With r2SCAN, we obtain for SrCa4Au5 (space group P4/mmm) an absorption of a small sphere in water (400 to 700 nm) of 37 μm²/μm³ and an absorption of a small sphere in water (700 to 1350 nm) of 5.9 μm²/μm³.
With r2SCAN, we obtain for L21 ScPd2In an absorption of a small sphere in water (400 to 700 nm) of 24 μm²/μm³ and an absorption of a small sphere in water (700 to 1350 nm) of 5.5 μm²/μm³.
With r2SCAN, we obtain for Sc5Ag4Ga (space group P4/mmm) an absorption of a small sphere in water (400 to 700 nm) of 24 μm²/μm³ and an absorption of a small sphere in water (700 to 1350 nm) of 8.8 μm²/μm³.
Calculations on La2MgGe2 (space group P4/mbm) with r2SCAN yield an absorption of a small sphere in water (400 to 700 nm) of 12 μm²/μm³ and an absorption of a small sphere in water (700 to 1350 nm) of 3.6 μm²/μm³.